Calculated properties

At the transition-state theory on r2SCAN+rVV10 (no better than guessing on published processes) level, the initial uptake of tetraisopropoxohafnium after the inhibitor acetic acid (100 Pa; a layer with a one-molecule gap in each cell wherever it stays) on bare W(110) versus amorphous SiO2 with 4.1 OH per nm² (precursor at 10 Pa) (remark: this method missed its lab check on sticking probabilities; first steps on ideal surfaces, not a film's selectivity; one patch of a glass that a learned potential made; the slab has a lower form; this approach missed its lab check on selectivity; uptake on SiO2 is rough; uptake on W(110) is rough) shows a log10[uptake rate on W(110) / uptake rate on SiO2] at 150 °C of -28.0 and a log10[uptake rate on W(110) / uptake rate on SiO2] at 250 °C of -24.6.